First-principles data

DFT (PBEsol) gives Mo4IrRhCu2 in P4/mmm (-4.5% biaxial strain in the (001) plane) a density of states within about 0.2 eV of the Fermi level of 0.905 states/eV per atom, an energy relative to the unstrained cell of 82.81 meV/atom and a mean in-plane stress, positive in tension of -23.83 GPa.
DFT (PBEsol) predicts that Cs₃PSeS₂ in Cm, monoclinic (Cm order with 33% unlike pairs) has an energy relative to the Cm order with 67% unlike pairs of 0.503 meV/atom.
HSE06 hybrid DFT gives ordered MnGaAl₀.₅In₀.₅ in Cm, monoclinic a density of states within about 0.4 eV of the Fermi level of 0.322 states/eV per atom, a spin polarisation near the Fermi level of -5.70 % and a largest spin moment on one atom of 3.445 μB.
HSE03 predicts that InGa₃BAs₅ in R3m, rhombohedral has a density of states within about 0.2 eV of the Fermi level of 0.023 states/eV per atom.
r2SCAN meta-GGA gives Ba₄HfSn₂RuO₁₂ in R3̄m, rhombohedral a magnetic moment of 0.10 μB/atom.
DFT (PBEsol) predicts that ScGaN2 in P3m1 (at 1.5 GPa) has a change in volume of -0.941 %.
HSE06 hybrid DFT predicts that U₂N₂Te in I4/mmm, tetragonal (+3.6% shear strain between [100] and [001]) (remark: doubtful) has a calculated band gap of 0.38 eV.
DFT-LDA predicts that Sc5GeSeS4 in C2/m (+1.2% biaxial strain in the (010) plane) has a calculated band gap of 0.00 eV.
DFT (PBEsol) predicts that Co in Fm-3m has a magnetic moment of 1.64 μB/atom. Experiment gives it a saturation moment per atom of 1.7 μB (close-packed cubic).
r2SCAN meta-GGA gives Cr₃Ge in P6₃/mmc, hexagonal a density of 7.875 g/cm³, a mean distance to the nearest neighbour of 2.459 Å, a lattice constant a of 5.138 Å, a lattice constant c of 4.217 Å and a mean distance from the Cr site to its 12 nearest neighbours of 2.566 Å. In the lab, Cr3Ge (cubic, Pm-3n) shows a density of 7.28 g/cm³.
DFT-LDA gives Mg2Pt4B in Cmmm (-2% biaxial strain in the (001) plane) a density of states within about 0.2 eV of the Fermi level of 0.299 states/eV per atom.
HSE06 hybrid DFT predicts that Pb₂BiNbO₆ in R3, rhombohedral has a calculated smallest direct gap of 3.552 eV and a hole mass (harmonic mean over directions) of 0.637 m_e.